Calculated properties

crystal & space group & case & method & remark & result \\
\hline
trigonal Sc3Te2Se & P-3m1 & - & DFT-PBEsol & without LO-TO splitting & highest optical phonon frequency at Γ 248 cm^-1 \\
monoclinic CoAlSi & P21/m & at 9 GPa & HSE03 & - & electronic density of states near the Fermi level (within about 0.2 eV) 0.369 states/eV per atom \\